ZrPo2 in P-3m1, No. 164 by r²SCAN+D4 → calculated band gap 0.00 eV
GaVI2Br in Pnma by HSE06 → calculated band gap 2.48 eV